Simulation summary

HgHfF6 (R-3, rhombohedral), gap: own, wavelength: 589, thickness: 500 / DFT (r2SCAN) / calculated offset of the absorption edge above E_g 0.56 eV / calculated Kane energy at the minimum direct band gap 0.00 eV / spread in the absorption edge across light polarizations 0.01 eV / α(589 nm) 0.00 per μm / theoretical maximum solar cell efficiency for a film 500 nm thick 0.0 % / n(589 nm) 1.60